Relaxed structures from a DFT study of Cd on In's site at the In core of the 90° Shockley partial in InP (F-43m)

They can include metastable forms and reference structures, such as a clean host or a free molecule. Learned potentials proposed many of the starting structures, and made any amorphous part.

The defect in the dipole's cell (CdIn287P288, charge +1), relaxed in r2SCAN:
576
Lattice="20.4103 -20.5032 0.021 22.9027 20.5032 -0.0398 0 0 16.707" pbc="T T T"
P 11.42 -10.667 0.019
P 21.137 -7.26 0.005
P 28.304 -7.259 0.003
In 8.944 -6.352 0.015
In 23.544 -6.395 0.003
In 30.703 -6.424 0.025
P 30.782 -3.859 0.01
P 37.694 -3.925 -0.004
P 8.864 -3.811 0.015
P 23.695 -3.835 0
In 18.922 -2.988 -0.001
In 26.1 -2.956 -0.008
P 3.59 -0.439 0.012
P 36.88 2.938 -0.013
P 22.066 2.988 -0.009
P 15.014 3.096 0.005
In 17.389 3.904 0.01
In 24.484 3.864 -0.013
In 10.301 3.96 0.002
P 17.445 6.447 0.011
P 24.597 6.419 -0.006
P 31.884 6.361 0.035
In 12.671 7.279 -0.005
In 19.838 7.286 0
In 27.018 7.263 -0.002
In 34.307 7.255 -0.011
P 12.653 9.813 -0.006
P 19.845 9.837 0.004
P 27.051 9.823 -0.009
In 15.05 10.64 0.038
In 22.241 10.696 -0.01
In 29.47 10.678 0.003
P 29.439 13.238 -0.019
P 22.187 13.254 -0.019
In 17.395 14.032 -0.004
In 24.592 14.104 -0.026
In 8.214 0.521 0.056
In 31.866 3.783 0.11
P 15.009 13.186 0.09
In 14.525 0.58 0.211
In 33.184 -3.082 0.288
P 33.932 -0.611 0.899
In 12.033 0.583 1.518
P 36.006 -0.625 1.736
P 12.798 -3.75 1.962
P 30.045 -0.494 2.007
In 25.376 0.447 1.992
In 40.86 0.45 2.018
P 11.441 3.044 2.046
In 9.061 7.312 2.05
In 23.227 17.511 2.039
P 22.863 20.061 2.008
P 17.63 -17.506 2.078
In 20.039 -16.646 2.08
P 19.915 -14.093 2.085
P 27.08 -14.034 2.071
In 15.03 -13.263 2.092
In 22.318 -13.236 2.084
P 15.037 -10.686 2.09
P 22.287 -10.681 2.086
P 29.449 -10.656 2.085
In 31.862 -9.884 2.096
In 10.218 -9.756 2.11
In 17.462 -9.819 2.093
In 24.683 -9.814 2.088
P 17.516 -7.253 2.099
P 24.721 -7.261 2.088
P 31.846 -7.349 2.096
P 10.244 -7.174 2.092
In 19.941 -6.401 2.095
In 27.119 -6.415 2.086
In 12.697 -6.299 2.05
P 27.226 -3.858 2.078
P 5.217 -3.817 2.105
P 20.098 -3.84 2.1
In 36.515 -3.137 2.099
In 15.277 -2.96 2.083
In 22.521 -2.966 2.083
In 29.621 -3.034 2.094
In 7.649 -2.937 2.1
P 15.893 -0.457 2.121
P 22.932 -0.424 2.058
In 4.787 0.437 2.112
In 18.264 0.423 2.11
P 4.389 2.981 2.062
P 18.512 2.98 2.093
P 25.705 2.993 2.063
In 35.545 3.723 2.074
In 28.161 3.825 2.071
In 6.735 3.931 2.055
In 20.904 3.855 2.088
In 13.803 3.951 2.064
P 35.509 6.319 2.063
P 21.007 6.412 2.089
P 28.243 6.392 2.079
P 13.849 6.483 2.093
In 30.677 7.24 2.128
In 16.256 7.272 2.1
In 23.407 7.281 2.085
P 16.25 9.816 2.119
P 23.438 9.84 2.081
P 30.709 9.82 2.09
In 18.641 10.667 2.095
In 25.849 10.696 2.078
P 18.588 13.219 2.093
P 25.812 13.259 2.067
In 20.975 14.088 2.072
In 28.23 14.123 2.068
P 20.84 16.645 2.051
In 34.227 -6.531 2.225
P 7.231 -0.381 2.208
P 33.034 2.886 2.248
P 34.166 -3.994 2.41
In 32.349 0.42 2.648
P 12.338 -0.439 3.876
P 39.569 -0.436 4.034
In 28.821 0.43 4.04
In 37.087 0.43 3.982
In 11.67 -2.922 4.08
P 3.527 -0.452 4.137
P 26.434 -0.436 4.134
In 1.126 0.436 4.129
P 14.933 2.972 4.131
P 36.853 2.973 4.142
P 7.881 3.11 4.135
In 39.291 3.842 4.12
In 10.267 3.961 4.125
P 10.259 6.497 4.128
P 29.513 13.312 4.149
P 24.43 16.645 4.135
In 19.638 17.527 4.126
P 21.224 -17.518 4.171
In 23.618 -16.653 4.173
P 16.278 -14.102 4.175
P 23.505 -14.101 4.174
In 18.697 -13.243 4.172
In 25.892 -13.231 4.176
P 11.423 -10.682 4.188
P 18.678 -10.684 4.175
P 25.852 -10.685 4.177
In 28.246 -9.853 4.175
In 13.84 -9.779 4.178
In 21.09 -9.827 4.175
P 21.14 -7.269 4.177
P 28.248 -7.316 4.178
P 13.873 -7.203 4.167
In 30.661 -6.583 4.19
In 16.316 -6.37 4.191
In 23.544 -6.399 4.176
In 9.037 -6.24 4.176
P 30.641 -4.062 4.167
P 37.704 -3.901 4.2
P 16.452 -3.806 4.208
P 23.685 -3.843 4.171
P 9.07 -3.631 4.175
In 3.928 -2.998 4.172
In 18.909 -2.969 4.19
In 26.089 -2.983 4.165
P 19.35 -0.433 4.241
In 14.725 0.4 4.203
In 21.782 0.438 4.181
P 29.354 2.948 4.183
P 22.087 2.988 4.171
In 17.321 3.835 4.17
In 24.505 3.858 4.157
P 17.412 6.393 4.186
P 24.616 6.42 4.165
P 31.879 6.351 4.239
In 34.31 7.236 4.158
In 12.659 7.3 4.177
In 19.808 7.252 4.176
In 27.036 7.28 4.164
P 12.644 9.836 4.179
P 19.829 9.807 4.178
P 27.082 9.849 4.161
In 15.054 10.622 4.215
In 22.225 10.677 4.169
In 29.505 10.73 4.168
P 22.173 13.234 4.16
In 17.396 14.047 4.187
In 24.576 14.089 4.151
In 8.357 0.587 4.335
In 31.848 3.773 4.33
P 15.027 13.159 4.266
In 32.926 -3.117 4.489
P 32.25 -0.63 5.127
In 10.838 0.589 5.628
P 30.171 -0.627 5.949
P 36.125 -0.499 6.129
In 40.807 0.434 6.131
P 5.2 -3.854 6.245
In 29.583 -3.121 6.24
In 7.614 -2.939 6.228
P 6.973 -0.447 6.246
P 4.379 2.985 6.244
P 11.435 3.035 6.174
In 6.744 3.901 6.236
In 13.826 3.861 6.224
In 28.126 3.856 6.245
P 13.838 6.416 6.243
P 35.558 6.404 6.249
In 9.061 7.3 6.22
In 25.846 10.678 6.248
P 25.802 13.239 6.237
In 20.97 14.091 6.244
In 28.219 14.093 6.228
P 20.827 16.65 6.22
In 23.213 17.516 6.217
P 22.834 20.067 6.163
P 17.599 -17.517 6.254
In 20.014 -16.657 6.257
P 19.902 -14.102 6.264
P 27.082 -14.056 6.271
In 15.074 -13.223 6.267
In 22.307 -13.245 6.263
P 15.056 -10.659 6.264
P 22.278 -10.689 6.267
P 29.449 -10.663 6.263
In 31.855 -9.866 6.29
In 10.22 -9.771 6.273
In 17.481 -9.814 6.265
In 24.674 -9.823 6.265
P 17.534 -7.256 6.265
P 24.708 -7.271 6.268
P 31.845 -7.329 6.301
P 10.235 -7.184 6.265
In 19.955 -6.403 6.268
In 27.108 -6.444 6.272
In 12.677 -6.307 6.267
P 27.191 -3.892 6.265
P 20.111 -3.847 6.269
P 12.742 -3.72 6.285
In 22.531 -2.974 6.265
In 36.507 -3.046 6.272
In 15.249 -2.926 6.308
P 22.933 -0.433 6.275
In 4.612 0.429 6.252
In 18.116 0.43 6.318
In 25.344 0.462 6.253
P 18.486 2.975 6.262
P 25.686 3.004 6.258
In 20.893 3.841 6.254
In 35.639 3.846 6.273
P 21.001 6.401 6.261
P 28.232 6.414 6.261
In 16.234 7.25 6.274
In 23.405 7.266 6.252
In 30.664 7.265 6.303
P 16.242 9.797 6.3
P 23.434 9.826 6.254
P 30.703 9.838 6.264
In 18.636 10.649 6.266
P 18.591 13.199 6.265
In 34.237 -6.523 6.368
P 15.654 -0.385 6.43
P 33.22 2.942 6.428
P 34.19 -3.98 6.484
In 33.845 0.467 6.818
P 10.556 -0.438 8.01
In 29.123 0.439 8.192
In 37.36 0.405 8.165
In 10.289 3.931 8.243
P 21.217 -17.52 8.347
In 23.609 -16.65 8.344
In 25.893 -13.199 8.345
P 13.891 -7.219 8.342
P 37.69 -3.928 8.35
P 8.854 -3.824 8.338
In 3.956 -3.006 8.337
In 26.104 -2.956 8.347
In 11.272 -2.911 8.262
P 3.488 -0.466 8.347
P 39.748 -0.453 8.271
P 26.636 -0.428 8.264
In 1.071 0.428 8.325
In 8.18 0.428 8.279
In 21.74 0.44 8.346
P 36.878 2.936 8.342
P 7.94 2.992 8.297
P 29.39 2.979 8.311
P 15.001 3.099 8.338
In 24.483 3.863 8.344
In 39.291 3.852 8.319
P 24.597 6.418 8.348
P 10.255 6.465 8.299
In 12.661 7.264 8.323
In 34.309 7.252 8.341
P 12.649 9.802 8.341
P 27.053 9.824 8.344
In 22.236 10.689 8.342
P 22.178 13.246 8.334
P 29.441 13.241 8.329
In 17.392 14.028 8.348
In 24.583 14.093 8.324
P 24.446 16.651 8.304
In 19.635 17.494 8.316
P 16.282 -14.095 8.358
P 23.511 -14.095 8.353
In 18.699 -13.237 8.356
P 11.419 -10.668 8.37
P 18.678 -10.678 8.358
P 25.875 -10.653 8.354
In 13.843 -9.793 8.356
In 21.089 -9.821 8.356
In 28.278 -9.817 8.354
P 21.141 -7.262 8.359
P 28.304 -7.264 8.36
In 8.957 -6.385 8.354
In 16.335 -6.398 8.357
In 23.547 -6.394 8.357
In 30.702 -6.426 8.378
P 30.782 -3.861 8.364
P 16.482 -3.841 8.358
P 23.7 -3.835 8.354
In 18.928 -2.988 8.361
P 19.325 -0.448 8.377
P 22.064 2.987 8.351
In 17.381 3.899 8.351
P 17.439 6.441 8.362
P 31.884 6.361 8.389
In 19.832 7.28 8.351
In 27.019 7.263 8.352
P 19.839 9.831 8.357
In 15.045 10.634 8.386
In 29.474 10.677 8.355
P 15.005 13.18 8.442
In 31.867 3.783 8.463
In 33.185 -3.083 8.641
In 14.557 0.587 8.561
P 33.933 -0.613 9.252
In 12.031 0.644 9.765
P 36.006 -0.628 10.091
P 12.733 -3.683 10.306
In 25.379 0.448 10.348
P 11.447 3.078 10.324
In 6.758 3.902 10.346
P 17.626 -17.509 10.436
In 20.033 -16.646 10.439
P 19.913 -14.094 10.442
P 27.089 -14.063 10.424
In 15.03 -13.267 10.446
In 22.314 -13.236 10.438
P 15.039 -10.69 10.443
P 22.286 -10.682 10.442
P 29.451 -10.684 10.439
In 31.86 -9.893 10.443
In 17.464 -9.826 10.447
In 24.682 -9.814 10.441
P 31.844 -7.357 10.448
P 24.722 -7.262 10.443
P 10.235 -7.18 10.446
In 19.946 -6.406 10.448
In 27.121 -6.417 10.442
In 12.672 -6.28 10.399
P 27.229 -3.86 10.433
P 5.204 -3.843 10.444
In 15.272 -2.951 10.427
In 22.527 -2.968 10.437
In 29.624 -3.035 10.448
P 7.131 -0.464 10.416
P 30.048 -0.495 10.359
P 22.936 -0.426 10.419
In 4.671 0.427 10.402
In 40.848 0.447 10.386
P 4.398 2.981 10.41
P 18.491 2.979 10.447
P 25.705 2.994 10.419
In 35.544 3.723 10.429
In 28.161 3.826 10.426
In 20.891 3.85 10.444
In 13.814 3.973 10.395
P 35.508 6.318 10.418
P 20.999 6.407 10.442
P 28.243 6.392 10.434
P 13.845 6.498 10.435
In 9.073 7.28 10.391
In 23.401 7.275 10.438
P 23.432 9.834 10.434
P 30.708 9.821 10.445
In 18.64 10.666 10.448
In 25.844 10.686 10.431
P 18.585 13.218 10.447
P 25.803 13.248 10.418
In 20.972 14.086 10.426
In 28.221 14.097 10.421
P 20.835 16.642 10.405
In 23.222 17.507 10.392
P 22.847 20.057 10.39
In 10.22 -9.768 10.464
P 17.522 -7.261 10.454
P 20.107 -3.846 10.453
In 36.513 -3.14 10.454
In 7.641 -3.016 10.473
P 15.829 -0.445 10.526
In 18.226 0.425 10.495
In 30.677 7.239 10.482
In 16.255 7.276 10.45
P 16.247 9.817 10.471
In 34.225 -6.535 10.577
P 33.034 2.886 10.601
P 34.164 -3.998 10.763
In 32.351 0.419 11.002
P 12.037 -0.334 12.281
In 37.083 0.43 12.34
P 39.565 -0.438 12.402
In 28.826 0.431 12.391
In 10.36 3.919 12.438
P 21.235 -17.52 12.524
In 23.625 -16.65 12.523
P 16.277 -14.104 12.529
P 23.506 -14.102 12.527
In 18.695 -13.244 12.528
In 25.893 -13.235 12.518
P 11.421 -10.679 12.546
P 18.677 -10.687 12.531
P 25.855 -10.69 12.527
In 28.252 -9.864 12.526
In 13.836 -9.771 12.52
In 21.088 -9.828 12.53
P 21.142 -7.271 12.532
P 28.25 -7.326 12.531
P 13.867 -7.191 12.501
In 30.661 -6.587 12.543
In 16.315 -6.371 12.537
In 23.544 -6.4 12.528
In 9.033 -6.277 12.546
P 30.641 -4.066 12.521
P 16.449 -3.808 12.544
P 23.688 -3.845 12.525
P 9.057 -3.665 12.536
In 3.936 -3.008 12.525
In 18.907 -2.974 12.534
In 26.092 -2.983 12.518
In 11.628 -2.893 12.488
P 3.555 -0.454 12.511
P 26.441 -0.437 12.486
In 1.138 0.434 12.497
In 21.775 0.436 12.535
In 7.815 0.664 12.515
P 29.355 2.949 12.536
P 14.897 2.987 12.486
P 22.08 2.986 12.524
P 36.851 2.972 12.498
P 7.931 3.145 12.494
In 17.307 3.831 12.527
In 39.289 3.841 12.477
In 24.499 3.856 12.51
P 17.403 6.391 12.539
P 24.613 6.418 12.519
P 10.261 6.457 12.486
In 19.803 7.249 12.529
In 34.309 7.238 12.513
In 12.657 7.298 12.525
In 27.033 7.277 12.519
P 12.639 9.833 12.532
P 19.827 9.805 12.531
P 27.077 9.846 12.515
In 22.224 10.675 12.523
In 29.501 10.722 12.527
P 22.174 13.234 12.513
P 29.503 13.304 12.507
In 17.394 14.045 12.541
In 24.576 14.087 12.505
P 24.435 16.645 12.484
In 19.637 17.526 12.482
P 37.703 -3.902 12.555
P 19.34 -0.437 12.6
In 14.58 0.425 12.561
P 31.879 6.352 12.594
In 15.052 10.619 12.567
P 15.025 13.157 12.619
In 31.849 3.774 12.684
In 32.926 -3.12 12.843
P 32.25 -0.632 13.48
P 30.172 -0.628 14.302
P 36.121 -0.5 14.484
In 40.82 0.436 14.49
In 11.355 0.644 14.495
P 22.855 20.07 14.532
P 17.606 -17.516 14.607
In 20.021 -16.657 14.611
P 19.903 -14.102 14.618
P 27.089 -14.043 14.617
In 15.071 -13.219 14.617
In 22.307 -13.244 14.618
P 15.053 -10.655 14.607
P 22.277 -10.689 14.621
P 29.454 -10.673 14.615
In 31.858 -9.866 14.647
In 10.221 -9.761 14.634
In 17.478 -9.812 14.617
In 24.673 -9.822 14.614
P 17.531 -7.255 14.614
P 24.707 -7.271 14.619
P 10.239 -7.177 14.636
In 19.953 -6.404 14.618
In 27.108 -6.444 14.621
In 12.684 -6.282 14.606
P 27.191 -3.892 14.618
P 5.207 -3.836 14.602
P 20.108 -3.849 14.615
P 12.761 -3.717 14.615
In 29.583 -3.122 14.593
In 7.65 -3.007 14.624
In 22.528 -2.976 14.615
In 36.507 -3.046 14.627
In 15.234 -2.939 14.642
P 7.136 -0.442 14.639
P 22.942 -0.437 14.619
In 4.686 0.433 14.606
In 25.35 0.461 14.601
P 4.403 2.986 14.59
P 18.474 2.974 14.616
P 25.686 3.004 14.608
P 11.459 3.144 14.589
In 20.884 3.84 14.606
In 35.638 3.847 14.628
In 6.753 3.926 14.628
In 13.889 3.92 14.611
In 28.127 3.856 14.597
P 20.998 6.401 14.615
P 28.232 6.414 14.614
P 35.557 6.406 14.603
P 13.845 6.457 14.606
In 9.076 7.289 14.582
In 16.25 7.267 14.632
In 23.403 7.268 14.606
P 23.435 9.829 14.608
P 30.704 9.839 14.621
In 18.642 10.656 14.62
In 25.847 10.683 14.603
P 18.595 13.206 14.619
P 25.807 13.246 14.591
In 20.975 14.096 14.599
In 28.224 14.102 14.593
P 20.835 16.655 14.573
In 23.224 17.519 14.572
P 31.845 -7.329 14.655
In 34.238 -6.524 14.723
In 18.074 0.43 14.659
In 30.664 7.266 14.658
P 16.247 9.811 14.655
P 34.19 -3.981 14.839
P 15.596 -0.38 14.753
P 33.219 2.943 14.782
In 33.842 0.468 15.172
P 10.505 -0.515 16.525
In 29.122 0.439 16.546
In 37.36 0.407 16.515
Cd 11.327 -3.018 16.65
P 39.747 -0.453 16.621
P 26.635 -0.429 16.616
P 21.231 -17.521 16.695
In 23.621 -16.653 16.704
P 16.281 -14.09 16.709
P 23.515 -14.096 16.701
In 18.699 -13.234 16.709
In 25.891 -13.189 16.7
P 18.675 -10.675 16.71
P 25.875 -10.645 16.702
In 13.844 -9.792 16.702
In 21.087 -9.819 16.709
In 28.278 -9.811 16.702
P 13.892 -7.227 16.679
In 16.329 -6.39 16.703
P 16.481 -3.835 16.7
In 3.973 -2.993 16.707
P 19.336 -0.449 16.692
In 1.142 0.43 16.672
In 21.745 0.44 16.682
P 29.39 2.978 16.664
P 7.938 3.058 16.69
In 39.294 3.856 16.67
P 10.262 6.489 16.675
P 24.46 16.665 16.659
In 19.64 17.495 16.669
